Relaxed structures from a DFT study of Be at the coincidence interface of Mo(001) with TiN(001)

They can include metastable forms and reference structures, such as a clean host or a free molecule. Learned potentials proposed many of the starting structures, and made any amorphous part.

A periodic cell (BeMo74N36Ti36), relaxed in r2SCAN with the first 26 atoms held:
147
Lattice="6.3013 6.3013 0 -6.3013 6.3013 0 -0.3913 -0.3913 23.6406" pbc="T T T"
Ti 0.128 2.231 19.224
N -2.032 6.373 19.151
Ti 2.118 4.221 19.257
N -4.114 4.291 19.339
Ti 0.077 6.375 19.267
Ti -2.03 8.482 19.267
Ti 2.101 8.51 19.252
Ti 0.106 10.506 19.252
Ti -2.035 4.213 19.351
N 0.045 4.298 19.352
N 4.235 4.281 19.358
N 2.178 6.338 19.358
Ti -4.191 6.37 19.351
Ti 4.269 6.372 19.354
N 0.043 8.448 19.354
N -4.107 8.45 19.352
N 0.029 0.049 19.465
N -2.054 2.132 19.465
Mo -3.588 4.816 21.495
Mo -0.289 4.812 21.5
Mo 2.977 5.08 21.509
Mo -3.592 8.115 21.5
Mo -0.277 8.128 21.508
Mo -0.518 1.585 21.584
Mo 3.044 7.966 21.555
Mo -0.438 11.449 21.555
Mo 0.116 2.171 0.977
Mo -3.041 5.319 0.964
Mo 0.103 5.322 0.961
Mo 3.241 5.296 0.967
Mo -3.033 8.458 0.962
Mo 0.096 8.453 0.966
Mo 3.236 8.471 0.982
Mo 0.112 11.594 0.981
Mo -1.453 3.747 2.505
Mo 1.7 3.738 2.501
Mo -4.594 6.884 2.508
Mo -1.451 6.888 2.493
Mo 1.69 6.886 2.51
Mo -1.453 10.028 2.511
Mo 1.697 10.035 2.519
Mo 4.849 6.883 2.552
Mo 0.151 2.163 4.086
Mo -3.005 5.313 4.107
Mo 0.145 5.325 4.108
Mo 3.294 5.307 4.107
Mo -2.996 8.462 4.11
Mo 0.144 8.461 4.128
Mo 3.289 8.464 4.106
Mo 0.147 11.599 4.117
Mo -1.406 3.749 5.624
Mo 1.746 3.752 5.638
Mo -4.557 6.874 5.639
Mo 4.895 6.874 5.64
Mo -1.411 6.892 5.676
Mo 1.749 6.889 5.675
Mo -1.412 10.035 5.679
Mo 1.747 10.037 5.681
Mo 0.211 2.163 7.143
Mo -2.972 5.308 7.236
Mo 3.326 5.319 7.23
Mo 0.194 5.377 7.249
Mo 3.357 8.463 7.212
Mo 0.195 11.552 7.249
Mo -2.941 8.464 7.253
Mo 0.209 8.462 7.268
Mo 1.65 3.638 8.717
Mo -1.21 3.729 8.653
Mo 5.088 6.9 8.656
Mo -4.65 6.99 8.717
Mo -1.551 6.769 8.842
Mo -1.56 10.163 8.838
Mo 1.976 6.869 8.892
Mo 1.978 10.066 8.896
Be -2.456 2.165 9.794
Mo -0.119 8.478 10.006
Mo 0.144 2.157 10.525
Mo 0.129 5.717 10.612
Mo 0.114 11.238 10.581
Mo -2.729 8.461 10.691
Mo -2.247 4.346 10.954
Mo 2.298 4.407 11.011
Mo -4 6.209 11.011
Mo 4.046 6.282 10.961
Mo 2.002 8.455 11.072
N -2.128 8.462 12.848
Ti 0.012 0.105 12.946
Ti -2.078 2.159 12.893
N 0.009 2.156 12.871
N 0.011 6.322 12.873
Ti -0.055 8.463 12.893
N 0.008 10.602 12.89
Ti 2.075 2.161 12.995
Ti -4.244 4.23 13.039
N -2.084 4.249 13.003
Ti 0.015 4.21 12.952
N 2.121 4.262 13.045
N -4.182 6.359 13.036
Ti -2.012 6.39 12.991
Ti 2.062 6.388 13.039
N 4.219 6.371 13.015
Ti -2.012 10.535 12.997
N 2.086 8.46 13.113
Ti -2.073 4.242 15.037
N -2.076 6.353 15.047
Ti -2.074 8.465 15.041
N 0.014 8.463 15.044
N 0.025 0.059 15.082
N -2.074 2.159 15.073
Ti 0.019 2.161 15.118
N 2.131 2.158 15.083
Ti 2.126 4.25 15.086
N -4.173 4.267 15.102
N 0.024 4.262 15.069
N 4.228 4.27 15.076
Ti -4.179 6.369 15.066
Ti 0.027 6.357 15.064
N 2.13 6.357 15.103
Ti 4.231 6.378 15.056
Ti 2.115 8.461 15.109
Ti 0.023 10.565 15.09
N 0.04 2.16 17.187
N -2.058 4.247 17.206
Ti -4.137 4.289 17.209
Ti 0.02 4.279 17.203
N 2.142 4.26 17.192
Ti 4.244 4.294 17.211
N -4.171 6.362 17.215
Ti -2.065 6.35 17.191
N 0.05 6.361 17.191
Ti 2.175 6.357 17.226
N 4.25 6.369 17.224
Ti -4.137 8.441 17.199
Ti 0.023 8.449 17.191
N -2.059 8.471 17.182
N 2.145 8.463 17.204
N 0.042 10.567 17.194
Ti 0.022 0.061 17.254
Ti -2.056 2.142 17.269
Mo -1.888 6.492 22.939
Mo 1.267 3.349 22.982
Mo -1.885 3.367 23.017
Mo -5.016 6.495 23.016
Mo 1.243 6.499 22.983
Mo -1.882 9.627 22.981
Mo 1.255 9.634 22.994
Mo 4.406 6.488 23.166

A periodic cell (BeMo74N36Ti36), relaxed in r2SCAN with the first 26 atoms held:
147
Lattice="6.3013 6.3013 0 -6.3013 6.3013 0 -0.3913 -0.3913 23.6406" pbc="T T T"
Ti 0.128 2.231 19.224
N -2.032 6.373 19.151
Ti 2.118 4.221 19.257
N -4.114 4.291 19.339
Ti 0.077 6.375 19.267
Ti -2.03 8.482 19.267
Ti 2.101 8.51 19.252
Ti 0.106 10.506 19.252
Ti -2.035 4.213 19.351
N 0.045 4.298 19.352
N 4.235 4.281 19.358
N 2.178 6.338 19.358
Ti -4.191 6.37 19.351
Ti 4.269 6.372 19.354
N 0.043 8.448 19.354
N -4.107 8.45 19.352
N 0.029 0.049 19.465
N -2.054 2.132 19.465
Mo -3.588 4.816 21.495
Mo -0.289 4.812 21.5
Mo 2.977 5.08 21.509
Mo -3.592 8.115 21.5
Mo -0.277 8.128 21.508
Mo -0.518 1.585 21.584
Mo 3.044 7.966 21.555
Mo -0.438 11.449 21.555
Mo 0.068 2.122 0.979
Mo 3.194 5.249 0.964
Mo -3.09 5.27 0.965
Mo 0.055 5.274 0.958
Mo -3.079 8.41 0.961
Mo 0.047 8.403 0.963
Mo 3.186 8.421 0.983
Mo 0.063 11.545 0.982
Mo -1.524 3.675 2.505
Mo 1.634 3.667 2.496
Mo -4.663 6.813 2.509
Mo -1.518 6.818 2.492
Mo 1.621 6.814 2.51
Mo -1.521 9.959 2.509
Mo 1.626 9.965 2.519
Mo 4.777 6.812 2.556
Mo 0.056 2.067 4.086
Mo -3.098 5.219 4.106
Mo 0.054 5.225 4.097
Mo 3.205 5.216 4.107
Mo -3.083 8.368 4.108
Mo 0.053 8.369 4.126
Mo 3.19 8.369 4.115
Mo 0.054 11.509 4.117
Mo -1.534 3.618 5.623
Mo 1.642 3.621 5.621
Mo -4.66 6.768 5.639
Mo -1.52 6.767 5.672
Mo 1.628 6.766 5.675
Mo 4.764 6.766 5.657
Mo -1.517 9.927 5.679
Mo 1.624 9.925 5.681
Mo 0.054 2.004 7.143
Mo -3.088 5.189 7.234
Mo 0.054 5.158 7.212
Mo 3.196 5.185 7.231
Mo -3.032 8.323 7.248
Mo 3.142 8.322 7.248
Mo 0.052 8.303 7.268
Mo 0.054 11.457 7.253
Mo -1.512 3.427 8.649
Mo 1.62 3.427 8.65
Mo -4.77 6.867 8.716
Mo 4.883 6.867 8.722
Mo -1.639 10.068 8.843
Mo 1.751 10.071 8.84
Mo -1.543 6.542 8.893
Mo 1.655 6.536 8.889
Be 0.053 4.666 9.789
Mo 0.056 8.63 10.008
Mo 0.049 2.064 10.525
Mo -2.719 8.404 10.582
Mo 2.818 8.399 10.597
Mo 0.062 11.241 10.698
Mo -2.128 4.466 10.955
Mo 2.241 4.473 10.953
Mo -4 6.214 11.013
Mo 4.114 6.219 11.018
Mo 0.063 6.51 11.067
Ti -1.997 2.205 12.945
N 0.055 2.204 12.871
Ti 2.11 2.209 12.95
Ti 0.061 4.291 12.902
N -2.081 8.511 12.87
N 2.198 8.509 12.887
Ti 0.061 8.579 12.884
N 0.056 10.649 12.868
Ti 0.056 0.144 12.993
Ti -4.172 4.23 13.002
N -2.032 4.303 13.003
N 2.149 4.303 13.011
N -4.142 6.4 13.037
Ti -2.014 6.464 13.03
Ti 2.132 6.461 13.037
Ti -2.016 10.532 12.996
N 0.059 6.438 13.101
N 4.258 6.401 13.05
Ti -2.029 4.288 15.036
N 0.059 8.509 15.042
N 0.058 0.088 15.096
N -2.044 2.193 15.082
Ti 0.057 2.198 15.118
N 2.159 2.193 15.068
N -4.135 4.295 15.076
N 0.056 4.292 15.061
Ti 2.145 4.292 15.056
N 4.253 4.295 15.075
Ti -4.158 6.392 15.067
N -2.049 6.391 15.075
Ti 0.061 6.407 15.091
N 2.164 6.394 15.103
Ti 4.271 6.394 15.089
Ti -2.045 8.5 15.067
Ti 2.16 8.497 15.088
Ti 0.057 10.594 15.065
Ti 0.038 0.073 17.247
N 0.056 2.177 17.186
Ti -4.121 4.295 17.192
N -2.042 4.263 17.205
Ti 0.039 4.29 17.217
N 2.156 4.277 17.183
Ti 4.255 4.306 17.21
N -4.158 6.377 17.215
Ti -2.062 6.366 17.202
N 0.065 6.378 17.201
Ti 2.198 6.376 17.227
N 4.265 6.382 17.234
Ti -4.125 8.461 17.202
N -2.044 8.486 17.192
Ti 0.045 8.471 17.193
N 2.162 8.479 17.194
N 0.058 10.582 17.185
Ti -2.045 2.159 17.253
Mo -1.914 6.468 22.937
Mo -1.91 3.345 23.019
Mo 1.237 3.319 22.979
Mo -5.038 6.471 23.019
Mo 1.221 6.473 22.98
Mo -1.908 9.603 22.979
Mo 1.233 9.61 22.99
Mo 4.381 6.463 23.167

A slab (BeMo74N36Ti36), relaxed in r2SCAN with the first 26 atoms held:
147
Lattice="6.3013 6.3013 0 -6.3013 6.3013 0 0 0 35.49" pbc="T T F"
Ti 0.128 2.231 12.841
N -2.032 6.373 12.768
Ti 2.118 4.221 12.874
Ti 0.077 6.375 12.884
Ti -2.03 8.482 12.884
Ti 2.101 8.51 12.869
Ti 0.106 10.506 12.869
Ti -2.035 4.213 12.968
N -4.114 4.291 12.956
N 0.045 4.298 12.969
N 4.235 4.281 12.975
N 2.178 6.338 12.975
Ti -4.191 6.37 12.968
Ti 4.269 6.372 12.971
N 0.043 8.448 12.971
N -4.107 8.45 12.969
N 0.029 0.049 13.082
N -2.054 2.132 13.082
Mo -3.588 4.816 15.112
Mo -0.289 4.812 15.117
Mo 2.977 5.08 15.126
Mo -3.592 8.115 15.117
Mo -0.277 8.128 15.126
Mo -0.518 1.585 15.201
Mo 3.044 7.966 15.172
Mo -0.438 11.449 15.172
N 0.052 2.156 6.526
N -2.043 4.259 6.495
N 2.16 4.264 6.509
N -4.146 6.362 6.495
N 0.057 6.361 6.499
N 4.257 6.361 6.512
N -2.044 8.463 6.498
N 2.162 8.458 6.517
N 0.053 10.567 6.517
Ti 0.056 0.059 6.684
Ti -2.045 2.161 6.684
Ti 2.157 2.158 6.675
Ti -4.143 4.262 6.677
Ti 0.055 4.262 6.675
Ti 4.256 4.26 6.679
Ti -2.045 6.361 6.652
Ti 2.158 6.36 6.679
Ti 0.055 8.46 6.673
N -2.045 6.36 8.646
N 0.056 0.06 8.691
N -2.043 2.16 8.691
Ti 0.06 2.164 8.717
N -4.142 4.263 8.68
Ti -2.045 4.257 8.668
N 0.053 4.262 8.674
Ti 2.15 4.253 8.69
N 4.258 4.261 8.679
Ti -4.149 6.36 8.668
Ti 0.06 6.362 8.676
N 2.157 6.362 8.679
Ti 4.259 6.363 8.692
N -4.143 8.458 8.675
Ti -2.043 8.465 8.677
N 0.055 8.46 8.669
Ti 2.151 8.467 8.702
Ti 0.062 10.556 8.701
Ti 0.039 0.058 10.831
Ti -2.046 2.143 10.833
N 0.057 2.161 10.809
N -2.044 4.249 10.831
Ti -4.121 4.284 10.791
Ti 0.038 4.279 10.782
N 2.155 4.259 10.808
Ti 4.254 4.294 10.809
Ti -2.057 6.348 10.799
N -4.156 6.362 10.831
N 0.064 6.363 10.81
Ti 2.19 6.358 10.808
Ti -4.126 8.443 10.782
N -2.042 8.47 10.811
Ti 0.046 8.452 10.769
N 2.158 8.463 10.813
N 0.058 10.563 10.813
N 4.263 6.367 10.853
Mo 1.242 3.346 16.614
Mo -1.913 6.49 16.564
Mo 1.224 6.497 16.613
Mo -1.907 9.628 16.61
Mo 1.232 9.636 16.622
Mo -1.908 3.365 16.652
Mo -5.04 6.496 16.651
Mo 4.383 6.486 16.805
Mo -3.479 4.924 18.236
Mo -0.336 4.929 18.23
Mo 2.801 4.906 18.234
Mo -3.475 8.067 18.232
Mo -0.343 8.06 18.228
Mo 2.796 8.077 18.247
Mo -0.325 1.778 18.259
Mo -0.327 11.201 18.251
Mo -1.911 3.349 19.804
Mo 1.24 3.342 19.792
Mo -5.054 6.491 19.8
Mo -1.911 6.493 19.766
Mo 1.232 6.49 19.797
Mo -1.914 9.633 19.788
Mo 1.238 9.642 19.8
Mo 4.39 6.489 19.851
Mo -0.336 1.767 21.396
Mo -3.486 4.917 21.384
Mo -0.338 4.919 21.382
Mo 2.813 4.915 21.386
Mo -3.485 8.065 21.386
Mo -0.339 8.066 21.375
Mo 2.814 8.068 21.383
Mo -0.335 11.216 21.391
Mo 1.239 3.338 22.949
Mo -5.064 6.484 22.946
Mo -1.914 6.491 22.941
Mo -1.913 3.338 22.959
Mo 1.241 6.489 22.977
Mo 4.392 6.491 22.968
Mo -1.911 9.642 22.953
Mo 1.238 9.633 22.964
Mo -0.358 1.767 24.539
Mo -3.475 4.914 24.531
Mo -0.341 4.933 24.535
Mo 2.816 4.931 24.534
Mo -3.464 8.065 24.538
Mo -0.338 8.056 24.513
Mo 2.813 8.057 24.514
Mo -0.348 11.215 24.53
Mo -1.913 3.323 26.146
Mo 1.24 3.354 26.075
Mo -5.062 6.487 26.071
Mo -1.89 6.492 26.12
Mo 4.366 6.493 26.128
Mo -1.911 9.623 26.142
Mo 1.239 9.624 26.112
Mo 1.238 6.508 26.186
Mo -0.309 4.837 27.585
Mo 2.776 4.819 27.586
Mo -3.497 4.976 27.612
Mo -0.385 8.131 27.56
Mo 2.848 8.131 27.557
Mo -0.322 11.28 27.608
Mo -0.256 1.757 27.666
Mo -3.56 8.05 27.666
Be 1.237 9.771 28.648
Mo 1.237 3.275 28.978
Mo -5.062 6.347 28.991

A slab (BeMo73N36Ti36), relaxed in r2SCAN with the first 26 atoms held:
146
Lattice="6.3013 6.3013 0 -6.3013 6.3013 0 0 0 35.49" pbc="T T F"
Ti 0.128 2.231 12.841
N -2.032 6.373 12.768
Ti 2.118 4.221 12.874
Ti 0.077 6.375 12.884
Ti -2.03 8.482 12.884
Ti 2.101 8.51 12.869
Ti 0.106 10.506 12.869
Ti -2.035 4.213 12.968
N -4.114 4.291 12.956
N 0.045 4.298 12.969
N 4.235 4.281 12.975
N 2.178 6.338 12.975
Ti -4.191 6.37 12.968
Ti 4.269 6.372 12.971
N 0.043 8.448 12.971
N -4.107 8.45 12.969
N 0.029 0.049 13.082
N -2.054 2.132 13.082
Mo -3.588 4.816 15.112
Mo -0.289 4.812 15.117
Mo 2.977 5.08 15.126
Mo -3.592 8.115 15.117
Mo -0.277 8.128 15.126
Mo -0.518 1.585 15.201
Mo 3.044 7.966 15.172
Mo -0.438 11.449 15.172
N 0.052 2.156 6.527
N -2.043 4.259 6.495
N 2.16 4.264 6.509
N -4.146 6.362 6.495
N 0.057 6.362 6.499
N 4.258 6.362 6.512
N -2.044 8.463 6.498
N 2.162 8.459 6.517
N 0.053 10.567 6.518
Ti 0.056 0.06 6.685
Ti -2.045 2.162 6.684
Ti 2.158 2.159 6.675
Ti -4.143 4.263 6.677
Ti 0.055 4.263 6.675
Ti 4.256 4.261 6.679
Ti -2.044 6.361 6.652
Ti 2.158 6.361 6.679
Ti 0.056 8.46 6.673
N -2.045 6.361 8.646
N 0.056 0.061 8.691
N -2.043 2.16 8.691
Ti 0.06 2.165 8.718
N 2.158 2.157 8.674
N -4.142 4.264 8.68
Ti -2.045 4.257 8.668
N 0.053 4.263 8.674
Ti 2.15 4.254 8.69
N 4.259 4.262 8.679
Ti -4.149 6.361 8.668
Ti 0.061 6.362 8.676
N 2.158 6.363 8.679
Ti 4.259 6.363 8.692
Ti -2.043 8.466 8.676
N 0.055 8.46 8.669
Ti 2.152 8.468 8.702
Ti 0.062 10.557 8.701
Ti 0.039 0.058 10.831
Ti -2.046 2.144 10.833
N 0.057 2.162 10.809
N -2.043 4.249 10.832
Ti -4.121 4.285 10.79
Ti 0.038 4.279 10.782
N 2.156 4.259 10.807
Ti 4.254 4.294 10.809
Ti -2.057 6.348 10.799
N -4.156 6.362 10.831
N 0.064 6.364 10.81
Ti 2.19 6.358 10.807
Ti -4.126 8.443 10.782
N -2.042 8.471 10.81
Ti 0.047 8.452 10.769
N 2.159 8.463 10.813
N 0.058 10.563 10.813
N 4.263 6.367 10.853
Mo 1.242 3.347 16.613
Mo -1.913 6.491 16.561
Mo 1.224 6.499 16.61
Mo -1.906 9.627 16.606
Mo 1.232 9.637 16.62
Mo -1.909 3.366 16.651
Mo -5.04 6.496 16.651
Mo 4.383 6.487 16.805
Mo -3.481 4.926 18.236
Mo -0.337 4.929 18.229
Mo 2.801 4.906 18.234
Mo -3.476 8.069 18.23
Mo -0.343 8.061 18.233
Mo 2.797 8.078 18.246
Mo -0.328 11.202 18.249
Mo -0.325 1.778 18.257
Mo 1.239 3.343 19.791
Mo -1.912 3.352 19.802
Mo -5.055 6.493 19.798
Mo -1.912 6.496 19.762
Mo 1.231 6.491 19.791
Mo -1.915 9.636 19.782
Mo 1.237 9.644 19.8
Mo 4.39 6.492 19.853
Mo -0.341 1.77 21.393
Mo -3.487 4.918 21.388
Mo -0.339 4.921 21.379
Mo 2.811 4.916 21.39
Mo -3.486 8.068 21.381
Mo -0.338 8.068 21.392
Mo 2.813 8.069 21.38
Mo -0.338 11.217 21.389
Mo 1.235 3.346 22.947
Mo -5.067 6.491 22.948
Mo -1.915 6.493 22.934
Mo -1.916 9.644 22.939
Mo -1.919 3.342 22.96
Mo 1.237 6.496 22.968
Mo 4.384 6.493 22.977
Mo 1.234 9.641 22.97
Mo -0.363 1.768 24.528
Mo -3.484 4.905 24.521
Mo -0.349 4.934 24.521
Mo 2.814 4.93 24.52
Mo -3.464 8.068 24.522
Mo 2.799 8.069 24.499
Mo -0.349 11.204 24.521
Mo -0.331 8.068 24.555
Mo 1.237 3.345 26.072
Mo -5.065 6.488 26.07
Mo -1.917 6.483 26.099
Mo 1.244 6.49 26.147
Mo 1.245 9.645 26.148
Mo -1.916 9.655 26.099
Mo -1.932 3.333 26.162
Mo 4.37 6.504 26.164
Be -0.393 8.068 27.247
Mo 2.839 8.069 27.5
Mo -0.246 1.772 27.629
Mo 2.752 4.806 27.598
Mo -0.304 4.873 27.583
Mo -3.542 5.024 27.601
Mo -0.301 11.269 27.583
Mo -3.535 8.066 27.66
Mo 1.254 3.36 28.968
Mo -5.041 6.479 28.964

A slab (BeMo73N36Ti36), relaxed in r2SCAN with the first 26 atoms held:
146
Lattice="6.3013 6.3013 0 -6.3013 6.3013 0 0 0 35.49" pbc="T T F"
Ti 0.128 2.231 12.841
N -2.032 6.373 12.768
Ti 2.118 4.221 12.874
Ti 0.077 6.375 12.884
Ti -2.03 8.482 12.884
Ti 2.101 8.51 12.869
Ti 0.106 10.506 12.869
Ti -2.035 4.213 12.968
N -4.114 4.291 12.956
N 0.045 4.298 12.969
N 4.235 4.281 12.975
N 2.178 6.338 12.975
Ti -4.191 6.37 12.968
Ti 4.269 6.372 12.971
N 0.043 8.448 12.971
N -4.107 8.45 12.969
N 0.029 0.049 13.082
N -2.054 2.132 13.082
Mo -3.588 4.816 15.112
Mo -0.289 4.812 15.117
Mo 2.977 5.08 15.126
Mo -3.592 8.115 15.117
Mo -0.277 8.128 15.126
Mo -0.518 1.585 15.201
Mo 3.044 7.966 15.172
Mo -0.438 11.449 15.172
N 0.052 2.156 6.526
N -2.043 4.259 6.495
N 2.16 4.264 6.509
N -4.146 6.362 6.495
N 0.057 6.362 6.499
N 4.257 6.361 6.512
N -2.044 8.463 6.499
N 2.162 8.458 6.517
N 0.053 10.567 6.518
Ti 0.056 0.059 6.685
Ti -2.045 2.161 6.684
Ti 2.157 2.158 6.675
Ti -4.143 4.263 6.677
Ti 0.055 4.262 6.675
Ti 4.256 4.261 6.679
Ti -2.044 6.361 6.653
Ti 2.158 6.36 6.679
Ti 0.055 8.46 6.673
N -2.045 6.361 8.646
N 0.056 0.06 8.691
N -2.043 2.16 8.691
Ti 0.06 2.164 8.718
N 2.158 2.157 8.674
N -4.142 4.264 8.68
Ti -2.045 4.257 8.668
N 0.053 4.262 8.674
Ti 2.15 4.254 8.69
N 4.258 4.261 8.679
Ti -4.149 6.361 8.669
Ti 0.061 6.362 8.677
N 2.157 6.363 8.679
Ti 4.259 6.363 8.692
Ti -2.043 8.465 8.676
N 0.055 8.46 8.669
Ti 2.151 8.468 8.702
Ti 0.062 10.557 8.701
Ti 0.039 0.058 10.83
Ti -2.046 2.143 10.833
N 0.057 2.162 10.809
N -2.043 4.249 10.832
Ti -4.121 4.285 10.791
Ti 0.038 4.279 10.782
N 2.155 4.259 10.808
Ti 4.254 4.294 10.808
Ti -2.057 6.348 10.799
N -4.156 6.362 10.831
N 0.064 6.363 10.81
Ti 2.19 6.358 10.807
Ti -4.126 8.443 10.782
N -2.042 8.471 10.81
Ti 0.046 8.452 10.77
N 2.158 8.463 10.813
N 0.058 10.563 10.813
N 4.263 6.367 10.853
Mo 1.242 3.345 16.614
Mo -1.914 6.489 16.565
Mo 1.224 6.496 16.615
Mo -1.906 9.627 16.613
Mo 1.233 9.635 16.626
Mo -1.909 3.364 16.655
Mo -5.04 6.495 16.653
Mo 4.383 6.485 16.808
Mo -3.48 4.921 18.234
Mo -0.338 4.927 18.23
Mo 2.802 4.903 18.235
Mo -3.475 8.065 18.23
Mo -0.343 8.057 18.229
Mo 2.795 8.075 18.248
Mo -0.327 11.198 18.248
Mo -0.325 1.775 18.258
Mo -1.912 3.346 19.808
Mo 1.24 3.339 19.796
Mo -5.054 6.488 19.805
Mo -1.911 6.488 19.771
Mo 1.231 6.486 19.797
Mo -1.916 9.631 19.793
Mo 1.237 9.638 19.81
Mo 4.389 6.486 19.855
Mo -0.336 1.762 21.39
Mo -3.486 4.912 21.377
Mo -0.336 4.914 21.382
Mo 2.812 4.91 21.387
Mo -3.486 8.062 21.38
Mo -0.34 8.06 21.377
Mo 2.814 8.063 21.386
Mo -0.335 11.21 21.384
Mo 1.239 3.334 22.943
Mo -1.912 6.485 22.95
Mo -1.913 3.334 22.966
Mo -5.064 6.478 22.959
Mo 1.239 6.489 22.98
Mo 4.388 6.485 22.976
Mo -1.912 9.637 22.961
Mo 1.238 9.631 22.983
Mo -0.351 1.757 24.524
Mo -3.484 4.892 24.516
Mo -0.347 4.929 24.533
Mo 2.82 4.924 24.532
Mo -3.471 8.056 24.523
Mo -0.328 8.064 24.523
Mo 2.802 8.066 24.523
Mo -0.339 11.192 24.515
Mo -1.933 3.327 26.131
Mo 1.237 3.344 26.064
Mo -5.063 6.458 26.102
Mo -1.903 6.475 26.134
Mo 4.378 6.475 26.142
Mo -1.893 9.627 26.128
Mo 1.239 6.511 26.182
Mo 1.238 9.643 26.201
Mo -0.483 8.025 27.534
Mo 2.943 8.03 27.53
Mo -0.303 1.813 27.612
Mo -0.269 4.808 27.594
Mo 2.741 4.797 27.596
Mo -3.481 5.012 27.567
Mo -3.515 8.111 27.611
Mo -0.337 11.306 27.566
Be -5.062 6.569 28.644
Mo 1.238 3.199 28.993

A slab (BeMo74N36Ti36), relaxed in r2SCAN with the first 26 atoms held:
147
Lattice="6.3013 6.3013 0 -6.3013 6.3013 0 0 0 35.49" pbc="T T F"
Ti 0.128 2.231 12.841
N -2.032 6.373 12.768
Ti 2.118 4.221 12.874
Ti 0.077 6.375 12.884
Ti -2.03 8.482 12.884
Ti 2.101 8.51 12.869
Ti 0.106 10.506 12.869
Ti -2.035 4.213 12.968
N -4.114 4.291 12.956
N 0.045 4.298 12.969
N 4.235 4.281 12.975
N 2.178 6.338 12.975
Ti -4.191 6.37 12.968
Ti 4.269 6.372 12.971
N 0.043 8.448 12.971
N -4.107 8.45 12.969
N 0.029 0.049 13.082
N -2.054 2.132 13.082
Mo -3.588 4.816 15.112
Mo -0.289 4.812 15.117
Mo 2.977 5.08 15.126
Mo -3.592 8.115 15.117
Mo -0.277 8.128 15.126
Mo -0.518 1.585 15.201
Mo 3.044 7.966 15.172
Mo -0.438 11.449 15.172
Be -2.035 4.208 5.04
N 2.163 4.262 6.509
N -4.159 6.373 6.522
N 0.071 6.373 6.527
N 4.258 6.356 6.506
N -2.043 8.464 6.499
N 0.051 10.565 6.519
Ti -2.041 2.098 6.604
N 0.068 2.139 6.562
Ti -4.204 4.259 6.618
N -2.045 4.264 6.588
Ti 0.116 4.257 6.61
Ti -2.043 6.421 6.601
N 2.147 8.442 6.553
Ti 0.064 0.064 6.684
Ti 4.256 4.26 6.676
Ti 2.15 6.366 6.679
Ti -4.148 8.45 6.678
Ti 0.061 8.452 6.677
Ti -2.044 4.254 8.6
N -2.044 6.364 8.635
N 0.058 0.06 8.691
N -2.044 2.158 8.676
Ti 0.044 2.176 8.72
N 2.155 2.154 8.677
Ti 2.153 4.25 8.691
N -4.144 4.263 8.668
N 0.055 4.261 8.662
N 4.259 4.262 8.677
Ti 0.048 6.349 8.678
Ti -4.137 6.35 8.672
N 2.155 6.363 8.679
Ti 4.26 6.361 8.689
Ti -2.044 8.471 8.679
N 0.06 8.457 8.672
Ti 2.17 8.48 8.705
Ti 0.059 10.554 8.704
Ti 0.038 0.059 10.829
N 0.058 2.16 10.81
N -2.044 4.246 10.83
Ti -4.114 4.282 10.806
Ti 0.03 4.276 10.799
N 2.152 4.26 10.805
Ti 4.253 4.295 10.799
Ti -2.056 6.342 10.806
N -4.157 6.361 10.834
N 0.066 6.362 10.813
Ti 2.191 6.359 10.806
N 4.263 6.372 10.848
Ti -4.124 8.442 10.781
N -2.042 8.466 10.809
Ti 0.044 8.451 10.77
N 2.158 8.462 10.815
N 0.061 10.565 10.81
Ti -2.044 2.15 10.854
Mo 1.242 3.347 16.616
Mo -1.913 6.491 16.565
Mo 1.223 6.498 16.614
Mo -1.906 9.627 16.611
Mo 1.232 9.637 16.627
Mo -1.909 3.365 16.651
Mo -5.04 6.496 16.652
Mo 4.383 6.487 16.806
Mo -3.481 4.923 18.234
Mo -0.338 4.93 18.23
Mo 2.801 4.906 18.233
Mo -3.475 8.067 18.232
Mo -0.343 8.06 18.228
Mo 2.795 8.078 18.247
Mo -0.325 1.778 18.259
Mo -0.327 11.201 18.251
Mo 1.239 3.344 19.794
Mo -1.911 3.352 19.804
Mo -5.055 6.492 19.8
Mo -1.913 6.494 19.77
Mo 1.231 6.491 19.797
Mo -1.915 9.636 19.788
Mo 1.237 9.643 19.807
Mo 4.39 6.492 19.854
Mo -0.336 1.768 21.393
Mo -3.486 4.918 21.382
Mo -0.337 4.919 21.38
Mo 2.811 4.916 21.385
Mo -3.486 8.068 21.384
Mo -0.341 8.067 21.375
Mo 2.814 8.069 21.384
Mo -0.336 11.217 21.39
Mo 1.238 3.345 22.943
Mo -5.064 6.491 22.945
Mo -1.914 3.341 22.96
Mo -1.912 6.492 22.951
Mo 1.239 6.496 22.977
Mo 4.388 6.492 22.976
Mo -1.912 9.644 22.954
Mo 1.238 9.641 22.98
Mo -0.358 1.768 24.528
Mo -3.484 4.902 24.528
Mo -0.342 4.935 24.527
Mo 2.814 4.931 24.525
Mo -3.464 8.066 24.528
Mo -0.328 8.067 24.511
Mo 2.802 8.069 24.512
Mo -0.34 11.203 24.527
Mo -1.934 3.333 26.143
Mo 1.239 3.353 26.066
Mo -5.063 6.481 26.066
Mo -1.893 6.502 26.14
Mo 4.366 6.502 26.144
Mo -1.89 9.633 26.137
Mo 1.237 6.51 26.177
Mo 1.238 9.626 26.178
Mo -0.467 8.068 27.526
Mo 2.931 8.068 27.524
Mo -0.247 1.771 27.649
Mo -0.271 4.828 27.593
Mo 2.742 4.815 27.595
Mo -3.555 5.012 27.595
Mo -3.574 8.067 27.648
Mo -0.269 11.316 27.596
Mo 1.236 3.358 28.992
Mo -5.063 6.479 28.99
